Calculated properties

formula, space group, method, result
GaPt3Fe, No. 15, r²SCAN, nearest-neighbour bond length d(Fe–Pt) 2.58 Å; nearest-neighbour bond length d(Pt–Ga) 2.59 Å
BaAg2C2O6, No. 147, r2SCAN+rVV10, nearest-neighbour bond length d(C–O) 1.29 Å; nearest-neighbour bond length d(Ag–O) 2.27 Å; nearest-neighbour bond length d(Ba–O) 2.64 Å
Y2NaSe3, No. 71, r²SCAN, nearest-neighbour bond length d(Y–Se) 2.87 Å; nearest-neighbour bond length d(Na–Se) 2.89 Å
Ta6O19Te2, No. 176, r2SCAN+rVV10, nearest-neighbour bond length d(Ta–O) 1.90 Å; nearest-neighbour bond length d(Te–O) 1.91 Å
HfZrAg4, P4/mmm, r²SCAN, shortest Ag–Ag distance 2.86 Å; nearest-neighbour bond length d(Hf–Ag) 2.92 Å; nearest-neighbour bond length d(Zr–Ag) 2.95 Å
Pt4Rh4Ru, No. 139, r²SCAN, shortest Rh–Rh distance 2.65 Å; nearest-neighbour bond length d(Ru–Pt) 2.69 Å; nearest-neighbour bond length d(Ru–Rh) 2.69 Å
IrPt3Ba2O12, No. 12, r²SCAN, nearest-neighbour bond length d(Ir–O) 1.88 Å; nearest-neighbour bond length d(Pt–O) 1.95 Å; nearest-neighbour bond length d(Ba–O) 2.88 Å
La4Pd3Sb8, P-4m2, r2SCAN+rVV10, nearest-neighbour bond length d(Pd–Sb) 2.61 Å; shortest Sb–Sb distance 3.17 Å; nearest-neighbour bond length d(La–Pd) 3.26 Å; nearest-neighbour bond length d(La–Sb) 3.34 Å
Ni3Co, No. 123, r²SCAN, shortest Co–Co distance 2.45 Å; shortest Ni–Ni distance 2.45 Å
NaLiHgO2, P3m1, r²SCAN, nearest-neighbour bond length d(Li–O) 1.95 Å; nearest-neighbour bond length d(Hg–O) 2.18 Å; nearest-neighbour bond length d(Na–O) 2.32 Å
PaEr3Tl3S8, No. 166, r2SCAN+rVV10, nearest-neighbour bond length d(Er–S) 2.72 Å; nearest-neighbour bond length d(Pa–S) 2.73 Å; nearest-neighbour bond length d(Tl–S) 3.22 Å
CdCe, No. 123, r²SCAN, nearest-neighbour bond length d(Ce–Cd) 3.37 Å
RbKCo2Br6, C2/c, r2SCAN+U+rVV10, nearest-neighbour bond length d(Co–Br) 2.37 Å; nearest-neighbour bond length d(K–Br) 3.13 Å; nearest-neighbour bond length d(Rb–Br) 3.41 Å
InAt, No. 63, r2SCAN+rVV10, nearest-neighbour bond length d(In–At) 3.30 Å
PdFe2Cl6, No. 15, r2SCAN+U+rVV10, nearest-neighbour bond length d(Fe–Cl) 2.31 Å; nearest-neighbour bond length d(Pd–Cl) 2.32 Å
Ba3Sc2NpO9, P-3m1, r2SCAN+U, nearest-neighbour bond length d(Sc–O) 2.04 Å; nearest-neighbour bond length d(Np–O) 2.06 Å; nearest-neighbour bond length d(Ba–O) 2.88 Å
Rb3PmSm2S6, C2/m, r2SCAN+rVV10, nearest-neighbour bond length d(Sm–S) 2.82 Å; nearest-neighbour bond length d(Pm–S) 2.84 Å; nearest-neighbour bond length d(Rb–S) 3.31 Å
Al2Ga5V5, No. 12, r²SCAN, shortest V–V distance 2.59 Å; nearest-neighbour bond length d(V–Ga) 2.60 Å; nearest-neighbour bond length d(V–Al) 2.62 Å; nearest-neighbour bond length d(Ga–Al) 2.63 Å
Cu2Pt4Pd3, No. 12, r²SCAN, shortest Pd–Pd distance 2.70 Å; shortest Pt–Pt distance 2.70 Å; nearest-neighbour bond length d(Pd–Cu) 2.71 Å
GaNi3La2Si4, No. 115, r²SCAN, nearest-neighbour bond length d(Ni–Si) 2.35 Å; nearest-neighbour bond length d(Ga–Si) 2.48 Å; nearest-neighbour bond length d(La–Si) 3.12 Å
V2Mn3Ga, Cmmm, r²SCAN, nearest-neighbour bond length d(V–Mn) 2.57 Å; nearest-neighbour bond length d(Mn–Ga) 2.61 Å
AcSO4F, No. 12, r²SCAN, nearest-neighbour bond length d(S–O) 1.46 Å; nearest-neighbour bond length d(Ac–F) 2.39 Å
Pt4Pd3Sb, No. 139, r²SCAN, nearest-neighbour bond length d(Pd–Pt) 2.78 Å; nearest-neighbour bond length d(Pt–Sb) 2.80 Å
Pt2MnSc, No. 139, r²SCAN, nearest-neighbour bond length d(Mn–Pt) 2.79 Å; nearest-neighbour bond length d(Sc–Pt) 2.79 Å
Y3TmTl4S8, No. 166, r2SCAN+rVV10, nearest-neighbour bond length d(Tm–S) 2.71 Å; nearest-neighbour bond length d(Y–S) 2.74 Å; nearest-neighbour bond length d(Tl–S) 3.20 Å
hP6-WB2, -, r²SCAN, shortest B–B distance 1.80 Å; nearest-neighbour bond length d(W–B) 2.24 Å
Pd2Ag9Au, P-1, r²SCAN, shortest Ag–Ag distance 2.84 Å; nearest-neighbour bond length d(Pd–Ag) 2.84 Å; nearest-neighbour bond length d(Pd–Au) 2.86 Å
MgRhAs, P-62m, r²SCAN, nearest-neighbour bond length d(Rh–As) 2.50 Å; nearest-neighbour bond length d(Mg–As) 2.75 Å
SrCrF5, P212121, r2SCAN+U, nearest-neighbour bond length d(Cr–F) 1.87 Å; nearest-neighbour bond length d(Sr–F) 2.40 Å
Mo4Nb3, No. 139, r²SCAN, shortest Mo–Mo distance 2.72 Å; nearest-neighbour bond length d(Nb–Mo) 2.77 Å
AlInAu2, No. 166, r²SCAN, nearest-neighbour bond length d(Au–Al) 2.63 Å; nearest-neighbour bond length d(Au–In) 2.94 Å
CrCsSe3, No. 2, r2SCAN+rVV10, nearest-neighbour bond length d(Cr–Se) 2.34 Å; nearest-neighbour bond length d(Cs–Se) 3.56 Å